At the r²SCAN+rVV10//rev-vdW-DF2 level, the splitting of surface-bound Si3H8 into surface-bound SiH3SiHSiH3 and H on the Ni/Si-terminated (111) face of NiSi already carrying 1.7 CH2CHCH2 adsorbates per square nanometer (simulation cell of 1.16 nm² in the surface plane) (remark: not checked against measurements) shows a ΔrE for separately adsorbed species of -1.51 eV.
At the rev-vdW-DF2 level, bond cleavage in NH3* yielding NH2* and H* on the (211) facet of Rh after preadsorption of 1.7 C5H4Et per nm² (simulation cell of 1.78 nm² in the surface plane) (remark: not checked against measurements) shows a ΔrE for separately adsorbed species of -0.42 eV.
At the r²SCAN+rVV10//rev-vdW-DF2 level, the reaction Hf(cyclo[CCHCHCHCH])Cp(NH)Cl* → Hf(cyclo[CCHCHCHCH])(NH)Cl* + (Cp)* on Hf/N-terminated HfN(100) (remark: this method puts whole depositions too far uphill) shows a ΔrE for separately adsorbed species of -0.49 eV.
At the rev-vdW-DF2 level, the reaction Al(N(CH3)2)2(iPr-amd)* → Al(N(CH3)2)2* + iPr-amd* on Al/Cu-terminated η2-CuAl(001) (axes b < c < a) (iPr-amd: N,N'-diisopropylacetamidinate) (remark: this method puts whole depositions too far uphill) shows a ΔrE for separately adsorbed species of -0.78 eV.
At the optB88-vdW//rev-vdW-DF2 level, the formation of Al(CH3CH(CH2)CH3)2Cl* and NiCl* from Al(CH3CH(CH2)CH3)2* and NiCl2* on the Al termination of Ni2Al3(10-11) (remark: this method puts whole depositions too far uphill) shows a ΔrE for separately adsorbed species of -0.16 eV.
At the optB88-vdW//rev-vdW-DF2 level, the elementary step CH3CH2I* → CH3CHI* + H* on F-covered Ir(111) with 11.6 preadsorbed F atoms per nm² (simulation cell of 1.03 nm² in the surface plane) (remark: not checked against measurements) shows a ΔrE for separately adsorbed species of 0.02 eV.
According to RPBE//r²SCAN+rVV10, the reaction SiH3(g) + H* → SiH4(g) (abstraction by a radical) at a surface Sn atom next to Ge on H-passivated Ge(001)-(2×1) (2.56 nm² slab cell) (remark: not checked against measurements) has an energy change on going from the separated reactants to the separated products of -1.26 eV, a reaction energy from separated reactants to adsorbed products, before desorption of -1.09 eV and a product desorption energy of -0.17 eV.
According to r²SCAN on r²SCAN+rVV10 geometries, the reaction Si-C + H2S → Si-SH + H-C of one molecule with one Si-C bond in silicon oxycarbide (amorphous, 9 at% C, 0 at% H, model formula Si42C10O64) (scission of one typical 1.93 Å bond, first shell of attacked Si: 2 O + 2 C, of departing C: 4 Si, Si–C–Si angles involving this bond 108°, 111° and 127°) (remark: the same calculation in r2SCAN+rVV10 missed its lab check on reaction energies; the glass is a bond-switching model) has an E(product) − E(empty glass) − E(free molecule) of 0.94 eV.